At the DFT-PBEsol level, the band of the umbrella of GeH3 bonded to Si (2 modes per cell) at the reacting site after the step Ge2H6(g) → GeH3* + GeH3* (at two top atoms that face each other across a trough (bare Si and bare Si)) on otherwise hydrogen-terminated Si(110) surface (1.3 nm² cell) (remark: not checked against measurements; the product may have lower forms) shows an infrared intensity (per cell, field normal to the surface) of 120 km/mol.